Task: estimate the binary-encounter-Bethe (BEB) theory on G0W0 levels//ωB97X-D3(BJ) result for gaseous PO (name: phosphorus monoxide) (remark: this method missed its lab check).
Answer: maximum of the total ionization cross section σ_ion(E) for electron collisions 4.82 Å²

Task: estimate the binary-encounter-Bethe (BEB) theory on G0W0 levels//ωB97X-D3(BJ) result for gaseous SiH2(CO) (name: carbonyldihydridosilicon) (remark: this method missed its lab check).
Answer: maximum of the total ionization cross section σ_ion(E) for electron collisions 7.46 Å²

Task: estimate the binary-encounter-Bethe (BEB) theory on G0W0 levels//ωB97X-D3(BJ) result for gaseous RuO3F (name: fluorotrioxoruthenium) (remark: not checked against measurements).
Answer: maximum of the total ionization cross section σ_ion(E) for electron collisions 9.87 Å² and energy of the electron-impact ionisation cross-section maximum 103 eV

Task: estimate the binary-encounter-Bethe (BEB) theory on G0W0 levels//ωB97X-D3(BJ) result for gaseous Nb(SiMe3)F4 (name: tetrafluoro(trimethylsilyl)niobium) (remark: not checked against measurements).
Answer: maximum of the total ionization cross section σ_ion(E) for electron collisions 21.2 Å² and energy of the electron-impact ionisation cross-section maximum 86 eV

Q: What does binary-encounter-Bethe (BEB) theory on G0W0 levels//ωB97X-D3(BJ) give for gaseous cyclopentanone (remark: this method missed its lab check)?
A: The maximum of the total ionization cross section σ_ion(E) for electron collisions is 14.1 Å².

Task: estimate the binary-encounter-Bethe (BEB) theory on G0W0 levels//ωB97X-D3(BJ) result for gaseous SiFClI2 (name: chlorofluorodiiodosilane) (remark: this method missed its lab check).
Answer: maximum of the total ionization cross section σ_ion(E) for electron collisions 17.1 Å²

Q: What does binary-encounter-Bethe (BEB) theory on G0W0 levels//ωB97X-D3(BJ) give for gaseous SeHI (name: hydridoiodoselenium) (remark: this method missed its lab check)?
A: The maximum of the total ionization cross section σ_ion(E) for electron collisions is 10.6 Å².

Task: estimate the binary-encounter-Bethe (BEB) theory on G0W0 levels//ωB97X-D3(BJ) result for gaseous TaF5(CO) (name: carbonylpentafluorotantalum) (remark: not checked against measurements).
Answer: maximum of the total ionization cross section σ_ion(E) for electron collisions 12.1 Å² and energy of the electron-impact ionisation cross-section maximum 114 eV

Task: estimate the binary-encounter-Bethe (BEB) theory on G0W0 levels//ωB97X-D3(BJ) result for gaseous SiH2Br (name: bromosilyl radical) (remark: this method missed its lab check).
Answer: maximum of the total ionization cross section σ_ion(E) for electron collisions 8.74 Å²

Q: What does binary-encounter-Bethe (BEB) theory on Hartree-Fock orbitals with an ωB97M-V threshold give for gaseous Si(OMe)3(StBu) (name: (tert-butanethiolato)trimethoxysilane) (remark: this method missed its lab check)?
A: The maximum of the total ionization cross section σ_ion(E) for electron collisions is 28.7 Å².

Task: estimate the binary-encounter-Bethe (BEB) theory on G0W0 levels//ωB97X-D3(BJ) result for gaseous PbI3 (name: lead triiodide) (remark: this method missed its lab check; too low, as an outer core shell is left out).
Answer: maximum of the total ionization cross section σ_ion(E) for electron collisions 21.6 Å²

Q: What does binary-encounter-Bethe (BEB) theory on Hartree-Fock orbitals with an ωB97M-V threshold give for gaseous InMe3(OMe2) (name: (dimethyl ether)trimethylindium) (remark: this method missed its lab check)?
A: The maximum of the total ionization cross section σ_ion(E) for electron collisions is 20.7 Å².

Task: estimate the binary-encounter-Bethe (BEB) theory on Hartree-Fock orbitals with an ωB97M-V threshold result for gaseous SbCl2(OSiMe3) (name: dichloro(trimethylsiloxo)antimony) (remark: this method missed its lab check).
Answer: maximum of the total ionization cross section σ_ion(E) for electron collisions 23.0 Å²

Q: What does binary-encounter-Bethe (BEB) theory on Hartree-Fock orbitals with an ωB97M-V threshold give for gaseous AlMe2(NC4H8) (name: dimethyl(pyrrolidino)aluminium) (remark: this method missed its lab check)?
A: The maximum of the total ionization cross section σ_ion(E) for electron collisions is 21.1 Å².

Q: What does binary-encounter-Bethe (BEB) theory on Hartree-Fock orbitals with an ωB97M-V threshold give for gaseous AlCl(SH) (name: chloro(sulfanyl)aluminium) (remark: this method missed its lab check)?
A: The maximum of the total ionization cross section σ_ion(E) for electron collisions is 10.3 Å².

Task: estimate the binary-encounter-Bethe (BEB) theory on Hartree-Fock orbitals with an ωB97M-V threshold result for gaseous Ge(OH)(dmamp) (name: (1-dimethylamino-2-methyl-2-propoxo)(hydroxo)germanium) (remark: this method missed its lab check).
Answer: maximum of the total ionization cross section σ_ion(E) for electron collisions 23.5 Å²